Computed values

| Compound | Symmetry | System | Functional | Remark | Result |
|---|---|---|---|---|---|
| α-Al2O3(0001) (hydroxylated, bridging OH: 15.3 nm⁻²) | - | band of the O-H stretch of hydrogen-bonded OH bonded to two Al (the higher in wavenumber of 2 such; one mode per cell) at the reacting site before the step O-H* + O-Hf(OH)3* → (O)2Hf(OH)2* + H2O (earlier: HfCl4 binds at O-H and loses Cl as HCl, then H2O replaces the grafted group's Cl with OH, releasing HCl (three times)), computational cell 1.4 nm² in area | r2SCAN+rVV10 | such values missed their lab check in r2SCAN+rVV10 | harmonic wavenumber 3676 cm-1; harmonic wavenumber with D in place of H 2678 cm-1 |
| 2H-MoTe2 | - | Ti in an interstitial position | DD-RSH-CAM | a lower state may be missing; a charge may not be stable; this method missed its lab check | highest stable charge 2 e; lowest stable charge -2 e |
| amorphous In-Ga-O with In:Ga = 2:1 | - | hydroxyl's O at interstitial H (charge +1) | LAK with a full core hole on r2SCAN geometries | such values missed their lab check; a learned potential made the glass; some sites include a lasting rearrangement of the glass | scatter (1σ) of the shift of the centroid of the O K-edge absorption (over 33 sites) 0.27 eV; shift of the centroid of the O K-edge absorption (relative to the same atom without the defect, mean over the 7 sites where it's bonded to 2 In) 0.74 eV; shift of the centroid of the O K-edge absorption (relative to the same atom without the defect, mean over the 4 sites where it's bonded to 2 In and 1 Ga) 0.77 eV; shift of the centroid of the O K-edge absorption (relative to the same atom without the defect, mean over the 11 sites where it's bonded to 3 In) 0.98 eV; shift of the centroid of the O K-edge absorption (relative to the same atom without the defect, mean over the 3 sites where it's bonded to 1 In and 1 Ga) 0.97 eV; shift of the centroid of the O K-edge absorption (relative to the same atom without the defect, mean over the 7 sites where it's bonded to 1 In and 2 Ga) 1.03 eV |
| an uncharged 180° domain wall in an SnS-type monolayer of Sn2SeTe (Sn and Se above, Sn and Te below) | - | started between two rows, two walls per 6 cells | LDA | not checked against measurements; the walls overlap; the wall may be at a saddle, and functionals differ widely | wall energy (negative if stripes are preferred) 6.69 meV/Å; peak polar displacement between the walls as a share of the uniform layer's 0.38 |
| gas-phase conversion of NbF3I2 to NbF2I3 via protonolysis by HI with release of HF | - | - | PBE0-D3(BJ)//ωB97X-D3(BJ) | the same calculation in ωB97M-V missed its lab check on activation energies | activation enthalpy at 298 K (from separated reactants, singlet path) 27.3 kJ/mol |
| amorphous In-Zn-O with In:Zn = 1:5 | - | O atom (of a hydroxyl; neighbours Zn at 1.94 Å (which has 4 O), Zn at 1.97 Å (4 O), Zn at 2.40 Å (4 O); H at 1.014 Å; 1.01 Å from the defect) at interstitial H (charge +1; as a hydroxyl; nearest metals Zn at 2.3 Å, Zn at 2.4 Å, Zn at 2.5 Å, Zn at 2.6 Å and Zn at 3.1 Å) | LAK ΔSCF on r2SCAN geometries | a learned potential made the glass; without the cell's charged background, about 0.2 eV higher per unit of positive charge | core-level O 1s binding-energy shift (relative to its element's mean in the defect-free film) 1.31 eV |
| Mo at an Al site of the [001] Σ5 (310) symmetric tilt grain boundary in θ-CuAl2 | - | lowest-energy site, one solute atom per 0.91 nm² | r2SCAN | - | shortest Mo-Al distance from the solute 2.60 Å; shortest Mo-Cu distance from the solute 2.73 Å; Hirshfeld magnetic moment of the Mo solute 0.00 μB; Voronoi volume of the Mo solute 15.3 Å³ |
| gas-phase conversion of RuCl4 to Ru(OOH)Cl3 via protonolysis by H2O2 with release of HCl | - | - | PBE0-D3(BJ)//ωB97X-D3(BJ) | the same calculation in ωB97M-V missed its lab check on transition metals' reaction enthalpies; a ground state's spin is unsure | reaction enthalpy at 298 K -1.6 kJ/mol |
| O-vacancy defect in an a-In-Ga-O film composition of In:Ga = 3:1 (atomic) | - | 28 sampled electron trap sites, E_F at the CBM | HISS | a learned potential made the glass; not checked against measurements | share of sites whose stable charge is 0 29 % |
| lateral Hf diffusion within the coincidence-lattice interface of Cu(111) on Ti-terminated TiN(111) | - | 4:3 heterointerface supercell, azimuthal angle 30°, misfit strain of -2.4% and -2.4% accommodated in TiN | RPBE | the same calculation in r2SCAN missed its lab check; an idealized interface | migration barrier of the pair of substitutional Hf and a vacancy on Cu sites (along [-101]) 0.69 eV; migration barrier of the pair of substitutional Hf and a vacancy on Cu sites (along [1-21]) 0.69 eV |
| Mo3Si | No. 223 | Ir in an interstitial position | PBEsol on r2SCAN geometries | not checked against measurements | solution energy (against bulk Ir) 5.82 eV |
| zircon-type HfSiO4 | - | complex formed by substitutional P on the Si site and substitutional Y on the Hf site, charge 0, atom: Y with 8 O at 2.22 to 2.43 Å, part of the defect | HSE06 ΔSCF on r2SCAN geometries | such values missed their lab check, which had only other elements | core-level Y 3d binding-energy shift (relative to Y on Hf's site at charge -1) 0.49 eV |
| uncovered (110) face of molybdenum | - | surface Mo atom (bonded to 10 Mo, and to 2 O and Ru of the adsorbate; level with the adsorbate-free surface's top heavy atom) beside intact adsorbed Ru(acac)3, surface coverage 0.65 nm⁻² | RPBE ΔSCF on r2SCAN+rVV10 geometries | its lab check passed, but had no case like this; partly dissociated, with a bond stretched by over 18%; at best metastable, as a reacted form is lower | core-level Mo 3d5/2 binding energy (from the Fermi level, calibrated to one measured line) 228.09 eV; core-level Mo 3d5/2 binding-energy shift (relative to the substrate's own line) 0.20 eV |
| uncovered (0001) face of cobalt | - | Ti atom (bonded to 4 Cl, and to Co of the surface) of intact adsorbed TiCl4, surface coverage 1.19 nm⁻² | RPBE ΔSCF on r2SCAN+rVV10 geometries | its lab check passed, but had no case like this; its calibration, in a metal, may not carry over; about the mean of a spin-split line; less sure for a transition metal in a compound | core-level Ti 2p3/2 binding energy (from the Fermi level, calibrated to one measured line) 454.34 eV |
| α-quartz GeO2 | - | substitutional Mg on the Ge site, lowest-energy structure taken separately for each charge | HSE06 | the supercell may bias an open shell's anisotropy; not checked against measurements | slope of the formation energy with tensile biaxial strain in the (001) plane (charge -1, Fermi level at the valence band top) -61 meV/%; slope of the formation energy with tensile strain under uniaxial stress along [100] (charge -1, Fermi level at the valence band top, minimum over orientations) -37 meV/%; slope of the formation energy with tensile strain under uniaxial stress along [100] (charge -1, Fermi level at the valence band top, maximum over orientations) 3 meV/% |
| CoSi2 | No. 225 | unsupported (110) film with a thickness of 1.13 nm, made, 6 layers of atoms, upper face decorated with ordered hydrogen adatoms (5 nm⁻²), J ∥ [001], T = 300 K | RPBE on rescaled r2SCAN geometries | not checked against measurements | ballistic conductance per width (Fermi level shifted by -0.2 eV) 5.19 G₀/nm; ballistic conductance per width (Fermi level shifted by -0.1 eV) 5.03 G₀/nm; ballistic conductance per width (Fermi level shifted by +0.1 eV) 6.39 G₀/nm; ballistic conductance per width (Fermi level shifted by +0.2 eV) 6.47 G₀/nm |
| h-BN | - | B on the N site, spin magnetic moments of 0 and 1 μB in charge states 0 and -1, respectively | r2SCAN | such values missed their lab check | relaxation energy (charge 0, from the geometry of charge -1) 0.39 eV; Huang Rhys factor (charge 0, from the geometry of charge -1) 7.1; effective phonon energy (charge 0, along the 0/-1 configuration coordinate) 42 meV; relaxation energy (charge -1, from the geometry of charge 0) 0.37 eV; Huang Rhys factor (charge -1, from the geometry of charge 0) 7.0; effective phonon energy (charge -1, along the 0/-1 configuration coordinate) 39 meV |
| bare Si(001) slab with the (2×1) reconstruction | - | band of the scissor of SnH2 bonded to Ge (one mode per cell) at the reacting site after the step SnH4(g) → SnH3* + H* (at neighbouring atoms of two dimers in one row (bare Si and bare Ge)), computational cell 2.4 nm² in area | rev-vdW-DF2 | not checked against measurements; the product may have lower forms | infrared intensity (per cell, field normal to the surface) 58 km/mol |
| gas-phase ligand exchange Ti(N(CH3)2)2Cl2 + SiH3N(CH3)2 → Ti(N(CH3)2)3Cl + SiH3Cl | - | - | transition-state theory with Eckart tunneling on ωB97M-V//ωB97X-D3(BJ) | not checked against measurements | log10 of the rate constant in cm³ molecule⁻¹ s⁻¹ (100 °C, high-pressure limit) -25.4; log10 of the rate constant in cm³ molecule⁻¹ s⁻¹ (200 °C, high-pressure limit) -23.7; log10 of the rate constant in cm³ molecule⁻¹ s⁻¹ (300 °C, high-pressure limit) -22.5; log10 of the rate constant in cm³ molecule⁻¹ s⁻¹ (400 °C, high-pressure limit) -21.7 |
| hydroxylated monoclinic HfO2(-111), with 2.3 terminal OH and 2.3 bridging OH per nm² | - | reaction Ni(CO)4 → Ni(CO)3* + CO (neutral ligand's displacement), 1.31 nm² cell | HSE06-D3(BJ)//r2SCAN+rVV10 | not checked against measurements | activation barrier (from the adsorbed state) 1.09 eV; transition-state energy (relative to the separated reactants) 0.30 eV; reverse barrier (from the adsorbed products) 0.66 eV; overall barrier (largest rise from any state to a later one, desorption included) 1.09 eV |
| bare rutile TiO2(110) | - | recoil ejection of O from the surface, kick 50° from the outward normal at a random open azimuth to the outermost O, which has 2 O-Ti bonds to the surface, 1.15 nm² cell at 0 K, single trajectory after a 11.1 eV recoil | r2SCAN molecular dynamics | - | magnetic moment within the O's atomic spheres (at 7.31 fs) 0.00 μB; magnetic moment within the O's atomic spheres (at 17.29 fs) 0.78 μB; magnetic moment within the O's atomic spheres (at 34.46 fs) 1.04 μB; magnetic moment within the O's atomic spheres (at 59.36 fs) 1.35 μB; magnetic moment within the O's atomic spheres (at 83.94 fs) 1.48 μB |
| the reaction Pt(CH3)3(Cp)* → Pt(CH3)2(Cp)* + CH3* on Si-terminated PtSi(011) (axes b < a < c) precovered with 3.8 N(CH3)2 per nm² | - | 1.58 nm² cell | harmonic transition-state theory on rev-vdW-DF2 | this method missed its lab check on clean surfaces' barriers; may be too fast, as any rise to the separated fragments isn't counted | log10 of the forward rate constant in s⁻¹ (200 °C) 2.0; log10 of the forward rate constant in s⁻¹ (300 °C) 3.8; log10 of the forward rate constant in s⁻¹ (400 °C) 5.0; log10 of the reaction probability per collision from the gas (300 °C, if the layer doesn't block it) -10.3 |
| V_O + 2H defect close to the interface of SiO2 on the polar faces of GaN | - | 0.7 Å into amorphous SiO2 from interface 1 (Ga face, (0001), of GaN) | HISS | one site in one model; the passivant doesn't stay bonded at the defect; not checked against measurements | binding energy (positive if bound) relative to 2 free H atoms (Fermi level at the VBM of GaN) 7.91 eV |
| a-Ga2O3 | - | H atom (neighbours Ga at 1.64 Å (which has 4 O), Ga at 2.13 Å (4 O); nearest O at 2.48 and 2.55 Å) at an O vacancy holding one H (charge -1; as H on metal; the missing O was bonded to 3 Ga; nearest metals Ga at 2.0 Å, Ga at 2.0 Å, Ga at 2.6 Å, Ga at 2.7 Å and Ga at 3.0 Å) | HSE06 on r2SCAN geometries | such values missed their lab check, which had only other elements; a learned potential made the glass; metals trap two of the electrons | quadrupole coupling C_Q of ²H 0.068 MHz; field-gradient asymmetry η 0.04 |